GGA-PBEsol gives tetragonal C1 Mn2 Sn2 Zr2 (space group I4/mmm, #139) (same cell size and shape as Mn2Zr2CGe2) a magnetic moment of 0.29 μB per atom.

PBEsol+SOC gives cubic Co1 F6 Ti1 (space group Fm-3m, #225) a magnetic moment of 0.37 μB per atom.